Formula, System, Theory, Remark, "ETS(covered) − ETS(clean), both relative to the gas phase [eV]"
reaction MoCp(CO)2(NO)* → MoCp(CO)2* + NO* on Mo(110) precovered with 1.1 (Cp) per nm², surface cell area 1.75 nm², r²SCAN+rVV10//rev-vdW-DF2, "the same calculation in rev-vdW-DF2 missed its lab check on clean surfaces' barriers; only an estimate, as no saddle converged; the clean surface's value is doubtful", -0.04
RuO4(ads) → RuO3(ads) + O(ads) on Ru(0001) at a CO precoverage of 7.9 nm⁻², surface cell area 1.02 nm², rev-vdW-DF2, this method missed its lab check on clean surfaces' barriers; the clean surface's value is doubtful; the top lies below the separated reactants or products, 0.94